compound; space group; case; functional; electronic density of states near the Fermi level (within about 0.4 eV) [states/eV per atom]
Ba2AuIn4Ge3; C222; Sb substituting for Ge (4-fold site), 1 in 9; DFT (PBEsol); 0.393